1. monoclinic RhMn3O6 in P21/c: PBE+U cell volume per atom 11 Å³/atom
2. rhombohedral ordered LiTa0.5Nb0.5O3 in R3, -4.5% uniaxial strain along [11-20], other dimensions held: PBEsol mean nearest-neighbour distance 1.903 Å, shortest center-to-vertex distance in the O coordination polyhedron 1.875 Å, distance from O to its farthest first-shell neighbor 2.246 Å